According to r2SCAN+rVV10, LiZnPSe4 (#82) has a mean on site force constant (Li) of 45 N/m, a mean on site force constant (Zn) of 102 N/m, a mean on site force constant (P) of 287 N/m and a mean on site force constant (Se) of 133 N/m.
According to r2SCAN+rVV10, RbTbS2 (#166) has a vibrational free energy (50 K) of 29 meV/atom, a vibrational free energy (100 K) of 24 meV/atom, a vibrational free energy (200 K) of 3 meV/atom, a vibrational free energy (298 K) of -29 meV/atom, a vibrational free energy (600 K) of -170 meV/atom and a vibrational free energy (1000 K) of -417 meV/atom.
According to r2SCAN and r2SCAN+rVV10, C18H6Ca3O12 (R-3) has a static dielectric constant of 5.1.
According to HSE06 with spin–orbit coupling, electrons as charge carriers in Sc4SeS5 (#12) has a Seebeck coefficient at 900 K (doping 1e+18 per cm³) of -522 μV/K, a Seebeck coefficient at 900 K (doping 1e+19 per cm³) of -381 μV/K and a Seebeck coefficient at 900 K (doping 1e+20 per cm³) of -185 μV/K.